Calculated properties

1. Ti$_3$CaBa$_2$O$_9$ (Cmmm), +3.6% shear, axes [001] and [100]: HSE06+D3(BJ)-ATM calculated band gap 3.20 eV
2. GaInAsSb (P3m1), +1.5% shear, axes [0001] and [1$\bar{1}$00]: optB88-vdW calculated band gap 0.00 eV
3. ordered HgS$_{0.5}$Te$_{0.5}$ (P3m1): PBE0 (remark: doubtful: the run may have ended in a false, metastable or unconverged electronic or spin state) calculated band gap 0.50 eV
4. VTaN$_2$ (P4/mmm), with the lattice vectors of TaNbN$_2$: WC calculated band gap 0.00 eV
5. C14 Laves phase TiFe2 (P63/mmc): PBEsol calculated band gap 0.00 eV
6. LiCa2LaTi4O12 (I4/mmm), at 4 GPa: LDA calculated band gap 1.92 eV
7. La3GeI5 (P-1): PBEsol calculated band gap 0.33 eV
8. 3C-SiC, (001)-plane biaxial strain: +1%, cell clamped out of plane: PBEsol calculated band gap 1.15 eV; vs expt.: unstrained SiC (3C, F-43m): band gap 2.2 eV (298 K)
9. ordered InTe$_{0.5}$Se$_{0.5}$ (P$\bar{6}$m2): r2SCAN+D3(BJ) calculated band gap 0.40 eV
10. Sb$_2$SSeI$_2$, nanosheet, +3% in-plane biaxial strain: HSE06@PBE (remark: doubtful: the step to a band edge, which was taken from another method's bands, may not hold here) calculated band gap 2.25 eV
11. ordered WS$_{0.25}$Se$_{1.75}$ (P3m1), ε_[11$\bar{2}$0] = -3%, uniaxial: LDA calculated band gap 0.72 eV
12. GeSb$_2$STe$_3$ (R3m): HSE06 (remark: doubtful: the step to a band edge, which was taken from another method's bands, may not hold here) calculated band gap 0.17 eV
13. ordered W$_{0.25}$Mo$_{0.75}$Te$_2$ (Imm2), at a pressure of 3 GPa: r2SCAN+rVV10 calculated band gap 0.70 eV
14. Zn$_2$Mg$_2$SiGeO$_8$ (Imm2): PBE calculated band gap 2.55 eV
15. GeSi$_2$ (C2/m), (001) biaxial strain, ε = -3%: HSE06 calculated band gap 0.77 eV
16. Al$_3$As$_2$P (Cmc2$_1$): HSE06@PBE calculated band gap 2.46 eV
17. AlGa$_2$InSb$_4$ (Pmm2), (001)-plane biaxial strain: -2.4%, cell clamped out of plane: r2SCAN calculated band gap 0.79 eV
18. KCNSe (Pbcm): vdW-DF calculated band gap 3.62 eV
19. CoFe$_2$V (P4/mmm), ε_[100] = +0.75%, uniaxial: LDA (remark: doubtful) calculated band gap 0.00 eV
20. Ga$_4$N$_3$Cl$_3$, nanosheet: HSE06@PBE calculated band gap 3.69 eV
21. Mo2TiCrN4 (P2/m): PBE calculated band gap 0.00 eV
22. W$_3$Al (P2/m): PBE calculated band gap 0.00 eV
23. willemite-II Si$_3$N$_4$ (I$\bar{4}$3d), (001) biaxial strain, ε = +3%: r2SCAN calculated band gap 4.41 eV; vs expt.: unstrained Si3N4 (amorphous): band gap 5.0 eV (stoichiometric)
24. AgTe (P6$_3$/mmc): PBE calculated band gap 0.00 eV; vs expt.: AgTe (orthorhombic, Pnma): band gap 0.73 eV
25. ScBiSTe$_2$ (R3m): LDA (remark: doubtful: the gap is so narrow that the bands may be crossed or inverted) calculated band gap 0.06 eV
26. Al$_3$LuLa$_2$O$_9$ (Cmmm), at a pressure of 5 GPa: HSE06@PBE calculated band gap 5.03 eV
27. Rb3Au3Sb2 (R-3m): RPBE calculated band gap 1.31 eV
28. PbFI, nanosheet, -0.75% in-plane biaxial strain: HSE06 calculated band gap 3.24 eV
29. ordered AlP$_{0.5}$As$_{0.5}$ (P$\bar{4}$m2): PBE0 calculated band gap 2.76 eV
30. VTaO$_5$ (P2$_1$/m): HSE06 calculated band gap 3.26 eV
31. Li2TaNbS6 (R3): HSE06@PBE calculated band gap 1.77 eV
32. ordered KBr$_{0.5}$I$_{0.5}$ (P4/mmm): r2SCAN calculated band gap 4.73 eV